Simulation summary

Compound & Space group & System & Functional & Remark & Result \\
\hline
Rb2Ag2SeTe & P-6m2 & neutral Ag-on-Te antisite, 24-atom cell & r²SCAN & - & calculated gap between filled and empty levels 0.000 eV \\
YGeBi & Cmcm & (001) surface, 8.3 Å film & r²SCAN & - & surface energy 0.7 J/m² \\
strontium calcium antimonide Sr$_{3}$Ca$_{2}$Sb$_{3}$ & P6$_{3}$/mcm, No. 193 & neutral interstitial oxygen, 32 atoms per supercell & HSEsol & - & density of states within about 0.4 eV of the Fermi level 0.184 states/eV per atom \\
Zr2FeAl3 & R-3m & Sc substituting for Zr, 1 in 8 & HSE06 & doubtful: the run may have ended in a false, metastable or unconverged electronic or spin state & density of states within about 0.4 eV of the Fermi level 0.434 states/eV per atom; spin polarisation near the Fermi level 23.17 %; net spin moment of the cell 7.964 μB; largest spin moment on one atom 3.006 μB \\
Y-Cu-Ga compound Y$_{5}$CuGa$_{4}$ & P4/mmm, No. 123 & (110) face, slab thickness = 4.9 Å & HSE06 & doubtful: it includes the strain energy of another functional's geometry & surface energy 1.1 J/m² \\
AsHfSbZr & P-6m2, No. 187 & neutral antimony-on-zirconium antisite, 32-atom cell, chemical potentials of the pure elements & r²SCAN & - & formation energy 4.0 eV \\
GaS$_{4}$SeTa$_{4}$Te$_{3}$ & R3m, No. 160 & - & GGA-PBEsol & - & formation energy -0.8 eV per atom \\
ordered Mg$_{0.375}$Zn$_{0.625}$S & P3m1, No. 156 & neutral interstitial sulfur, 48 atoms per supercell & GGA-PBEsol & - & calculated widest gap near the Fermi level 1.493 eV; calculated gap between filled and empty levels 1.493 eV \\